Computed values

Crystal & Symmetry & System & Theory & Remark & Result & observed \\
\hline
Cu3AsS4 & Pmn21 & Si substituting for As, 1 in 4 & DFT (PBE) & - & substitution energy E_sub -1.90 eV & - \\
HfSeS & P3m1 & atomically thin sheet, 4-layer & PET-OMAD-S+D3(BJ) (machine-learned potential) & - & cleavage energy Ecl 0.70 J/m^2 & - \\
MgZnCl4 (magnesium zinc chloride) & C2/m & atomically thin sheet, 2-layer & PBE+D3(BJ) & - & valence band maximum below the vacuum level 7.90 eV & - \\
TaVP2O10 & Cm & - & PET-OMat-S (machine-learned potential) & - & bulk modulus B0 58 GPa & - \\
NbWO4 (niobium tungsten oxide) & P-6m2 & neutral V_Nb center, pure-element reservoirs, 24-atom supercell & DFT (r2SCAN) & doubtful: it includes the strain energy of another functional's geometry & E_f 2.61 eV & - \\
alpha-quartz SiO2 & P3221 & (0001) surface, 14.7 Å film & DFT (r2SCAN) & - & electron affinity 4.59 eV & SiO2 (amorphous): electron affinity = 0.9 eV (298 K) \\
CaPbHfTiO6 & Pm & - & DFT (r2SCAN) & doubtful & orientationally averaged effective hole mass (harmonic average) 1.614 m_e & - \\
ZrCo6Ge6 (zirconium cobalt germanide) & P6/mmm & (10-11)-oriented surface, 11.5 Å thick layer & DFT (PBE) & - & WF 4.77 eV & - \\